Calculated properties

formula; space group; functional; calculated widest gap in the density of states around EF [eV]; calculated gap between the highest occupied and lowest unoccupied levels [eV]
α-SrSiO3; C2/c; PBEsol+U; 4.756; 4.756